{"formula": "non-crystalline Ga-Zn oxide of metal composition Ga:Zn = 2:1", "case": "O atom (bonded to 2 Ga and 1 Zn; 3.03 Å from the defect) at interstitial H (charge +1; as a hydroxyl; nearest metals Ga at 2.2 Å, Ga at 2.4 Å, Ga at 2.6 Å, Ga at 3.1 Å and Zn at 3.3 Å)", "xc": "LAK on r2SCAN geometries", "remark": "such values missed their lab check; a learned potential made the glass", "nuclear quadrupole coupling constant C_Q of ¹⁷O [MHz]": 4.48}
{"formula": "the reaction NH2NH* → NH2N* + H* on Ir(100)", "xc": "RPBE//rev-vdW-DF2", "remark": "not checked against measurements", "reaction energy for separately adsorbed reactants and products [eV]": -0.23}
{"formula": "ordered In0.25Al0.75P", "sg": "No. 215", "case": "Co interstitial defect, ordered alloy", "xc": "r2SCAN", "remark": "a lower state may be missing", "local magnetic moment on the Co atom in charge state 0, within its PAW sphere [μ_B]": 1.03}
{"formula": "amorphous Ga2O3", "case": "O atom (bonded to 3 Ga; 3.22 Å from the defect) at interstitial H (charge -1; as H on metal; nearest metals Ga at 1.6 Å, Ga at 2.0 Å, Ga at 2.7 Å, Ga at 2.9 Å and Ga at 2.9 Å)", "xc": "HSE06 on r2SCAN geometries", "remark": "such values missed their lab check; a learned potential made the glass; usually not the lowest form at this charge", "nuclear quadrupole coupling constant C_Q of ¹⁷O [MHz]": 6.50}
{"formula": "thermal ALD of Rh on Rh(100) from [RhCl(PF3)2]2, then CH3OH", "case": "doses: 10 Pa for 2 s then 100 Pa for 10 s, with 5 s purges", "xc": "a mean-field microkinetic model on optB88-vdW//rev-vdW-DF2 (worse than guessing on published processes)", "remark": "this model missed its lab check; unlimited, CVD-like growth from an endless supply of gas, with solid C favoured", "net Rh gain per ALD cycle at a substrate temperature of 400 °C [atoms/nm²]": 3.4}
{"formula": "single Rh atom adsorbed at the B step edge (triangular microfacet) of Ag(111)", "xc": "RPBE", "remark": "the same calculation in r2SCAN+rVV10 missed its lab check on barriers; the adatom is metastable, as it's lower once it enters or rearranges the surface", "E_a for hopping on the upper terrace [eV]": 0.065, "E_d for hopping along the lower side of the step edge [eV]": 0.381, "step-descent barrier by hopping, from the upper step edge [eV]": 0.635, "Schwoebel barrier for hopping over the step edge (descent saddle less terrace saddle) [eV]": 0.505, "step-down diffusion barrier via atomic exchange, relative to the upper-edge site [eV]": 0.004, "step-edge (Ehrlich–Schwoebel) barrier for interlayer exchange, descent saddle minus terrace saddle [eV]": -0.126}
{"formula": "baddeleyite-type hafnia", "case": "Hf-site Zr complexed with Hf-site Ca, charge -1, spin 1/2, about C1 symmetry, nucleus: Hf with 7 O at 1.97 to 2.27 Å, 2.12 Å from the atom with the most spin", "xc": "DD-PBE0 on HSE06 geometries", "remark": "this charge is never the stable one; the isotropic part lacks core polarization", "Hf-177 isotropic HFCC [MHz]": -22.1, "dipolar ¹⁷⁷Hf hyperfine coupling constant T (A∥ = a_iso + 2T) [MHz]": 1.74}
{"formula": "single O atom inserted into amorphous Ru80P20", "case": "one cell, maximum saddle on the easiest long-range path, surrounding Ru at 1.95, 2.00, 2.03, 2.06 Å, zero-point energy excluded", "xc": "RPBE on rescaled r2SCAN geometries", "remark": "not checked against measurements; a most stable site has a host atom moved to another place, and a lower one may have been missed; for H in metallic glasses such barriers are mostly above the measured ones; a learned potential made the glass", "energy barrier to diffusion E_diff [eV]": 1.41}
{"formula": "F-43m ZnTe containing 5.6×10²⁰ cm⁻³ of Li_Zn defects (3.12% of Zn sites)", "case": "periodically repeated neutral impurity, at the pure host's r2SCAN+rVV10 lattice constants, SOC not included", "xc": "r2SCAN", "remark": "not checked against measurements", "E_VBM − E_F (pristine host, rigid bands, equal hole concentration) [eV]": 0.160, "N(E_F) of the undoped host with rigid bands at the same hole concentration [per eV per cm³]": 5.3e+21}
{"formula": "gaseous Y(EtCp)2", "case": "name: bis(ethylcyclopentadienyl)yttrium", "xc": "binary-encounter-Bethe (BEB) theory on G0W0 levels//ωB97X-D3(BJ)", "remark": "not checked against measurements", "electron-impact total ionization cross section (TICS) at 8 eV [Å²]": 1.90, "electron-impact total ionization cross section (TICS) at 10 eV [Å²]": 3.89, "electron-impact total ionization cross section (TICS) at 12 eV [Å²]": 6.00, "electron-impact total ionization cross section (TICS) at 15 eV [Å²]": 10.7, "electron-impact total ionization cross section (TICS) at 20 eV [Å²]": 19.4, "electron-impact total ionization cross section (TICS) at 30 eV [Å²]": 31.6}
{"formula": "molybdenum phosphide", "sg": "No. 187", "case": "Sn dissolved, chemical potentials bounded by the elemental phases or spontaneous vacancy formation, competing compounds not considered", "xc": "r2SCAN", "remark": "not checked against measurements", "equilibrium E_a for interstitial diffusion from the ground-state site, Mo-rich [eV]": 9.01, "equilibrium E_a for interstitial diffusion from the ground-state site, P-rich [eV]": 7.59}
{"formula": "Al(dmap)Cl2 adsorbed on Al/Cu-terminated θ-CuAl2(101)", "case": "dmap: 1-dimethylamino-2-propoxide", "xc": "rev-vdW-DF2", "remark": "this method missed its lab check", "E_ads (negative if bound) [eV]": -1.68, "formation energy referenced to solid Al and gaseous CH4, H2O, NH3, HCl and H2 [eV]": -1.19}
{"formula": "intermediate in the gas-phase ligand-exchange reaction Rh(CH2CHCH2)(CO)2 + GeH4 → RhH(CO)2 + GeH3CH2CHCH2", "case": "singlet, Rh–C not yet broken, Rh–H already formed, no other reacting bond present", "xc": "PW6B95-D3(BJ)//ωB97X-D3(BJ)", "remark": "not checked against measurements", "ΔH(298 K) relative to separated reactants [kJ mol⁻¹]": -8.8}
{"formula": "Zn_5 on α-cristobalite SiO2(101) with 4.9 F/nm²", "case": "no chemical reaction with the support", "xc": "r2SCAN+rVV10", "remark": "this method missed its lab check; a larger cell may hold a lower, longer shape; the flat form isn't level", "ΔE(upright or heaped − flat-lying) [eV]": -0.57}
{"formula": "N on O's site with added H near the interface of amorphous Al2O3 on amorphous InGaZn4O7", "case": "2.2 Å into the amorphous InGaZn4O7 from interface 1", "xc": "HSE06", "remark": "one site in one model; a metastable level; the glass itself may hold the carrier; the passivant doesn't stay bonded at the defect; includes a wider rearrangement of the stack; its depth differs with its charge; this method missed its lab check", "(+3/+2) charge transition level above the VBM of amorphous InGaZn4O7 [eV]": 1.50}
{"formula": "thulium-doped ZrO2 in the polar Pca2_1 phase, Tm on 6.25% of cation sites with compensating V_O on 1.56% of O sites", "case": "zero stress, single Zr30Tm2O63 SQS cell, homogeneous polarization switching with polar and spacer layers interchanged", "xc": "r2SCAN+rVV10", "mean anion shift relative to the cation sublattice [Å]": 0.529, "effective charge per anion over the polarization reversal path [e]": -1.97}